{"formula": "Ca2Sb", "sg": "I4/mmm", "case": "at 300 K", "xc": "r2SCAN+rVV10", "lattice heat conductivity [W/m-K]": 3.9, "kL (no isotope scattering) [W/m-K]": 3.9, "κ_lat (grain size 100 nm) [W/m-K]": 2.8, "lattice thermal diffusivity [mm²/s]": 3.0, "CV [MJ/(m³ K)]": 1.28, "heat-capacity-weighted anharmonic phonon linewidth as a percentage of frequency": 1.5}
{"formula": "monoclinic K3PaPb2S6", "sg": "#12", "case": "at 300 K", "xc": "r2SCAN+rVV10", "lattice heat conductivity [W/m-K]": 1.3, "kL (no isotope scattering) [W/m-K]": 1.3, "κ_lat (grain size 100 nm) [W/m-K]": 1.0, "lattice thermal diffusivity [mm²/s]": 0.91, "CV [MJ/(m³ K)]": 1.43, "heat-capacity-weighted anharmonic phonon linewidth as a percentage of frequency": 4.2}
{"formula": "β-trilithium tantalate", "case": "at 300 K", "xc": "r2SCAN", "lattice thermal conductivity along the a axis [W/m-K]": 2.9, "lattice thermal conductivity along the b axis [W/m-K]": 2.9, "lattice thermal conductivity along the c axis [W/m-K]": 3.1}
{"formula": "monoclinic gold monosulfide", "sg": "#12", "case": "at 300 K", "xc": "r2SCAN+rVV10", "lattice thermal conductivity along the a axis [W/m-K]": 2.7, "lattice thermal conductivity along the b axis [W/m-K]": 28, "lattice thermal conductivity along the c axis [W/m-K]": 10}
{"formula": "orthorhombic BCaLuO4", "sg": "#62", "case": "at 600 K", "xc": "r2SCAN", "lattice thermal conductivity along the a axis [W/m-K]": 1.1, "lattice thermal conductivity along the b axis [W/m-K]": 2.2, "lattice thermal conductivity along the c axis [W/m-K]": 1.7}
{"formula": "Sr3TiGe2O9", "sg": "P-3m1", "case": "at 300 K", "xc": "r2SCAN", "lattice thermal conductivity along the a axis [W/m-K]": 8.5, "lattice thermal conductivity along the b axis [W/m-K]": 8.5, "lattice thermal conductivity along the c axis [W/m-K]": 8.0}
{"formula": "tetragonal ordered ZnTe0.25Se0.5S0.25", "sg": "#121", "case": "at 300 K", "xc": "r2SCAN", "lattice thermal conductivity along the a axis [W/m-K]": 12, "lattice thermal conductivity along the b axis [W/m-K]": 12, "lattice thermal conductivity along the c axis [W/m-K]": 13}
{"formula": "monoclinic AlCaO6ScSi", "sg": "#14", "case": "at 600 K", "xc": "r2SCAN", "lattice heat conductivity [W/m-K]": 3.2, "kL (no isotope scattering) [W/m-K]": 3.2, "κ_lat (grain size 100 nm) [W/m-K]": 2.9, "lattice thermal diffusivity [mm²/s]": 1.0, "CV [MJ/(m³ K)]": 3.15, "heat-capacity-weighted anharmonic phonon linewidth as a percentage of frequency": 3.3}
{"formula": "CsW3Br3Cl4", "sg": "P-31c", "case": "at 300 K", "xc": "r2SCAN+U+rVV10", "lattice thermal conductivity along the a axis [W/m-K]": 0.31, "lattice thermal conductivity along the b axis [W/m-K]": 0.31, "lattice thermal conductivity along the c axis [W/m-K]": 0.27}
{"formula": "Ba(AsF6)F", "sg": "P-1", "case": "at 300 K", "xc": "r2SCAN", "lattice thermal conductivity along the a axis [W/m-K]": 1.2, "lattice thermal conductivity along the b axis [W/m-K]": 0.58, "lattice thermal conductivity along the c axis [W/m-K]": 0.70}
{"formula": "orthorhombic Ba2GaScSe5", "sg": "#36", "case": "at 600 K", "xc": "r2SCAN+rVV10", "lattice heat conductivity [W/m-K]": 1.0, "kL (no isotope scattering) [W/m-K]": 1.0, "κ_lat (grain size 100 nm) [W/m-K]": 0.87, "lattice thermal diffusivity [mm²/s]": 0.70, "CV [MJ/(m³ K)]": 1.47, "heat-capacity-weighted anharmonic phonon linewidth as a percentage of frequency": 3.7}
{"formula": "triclinic B2Ge2O5", "sg": "#1", "case": "at 600 K", "xc": "r2SCAN", "lattice thermal conductivity along the a axis [W/m-K]": 1.4, "lattice thermal conductivity along the b axis [W/m-K]": 1.3, "lattice thermal conductivity along the c axis [W/m-K]": 2.3}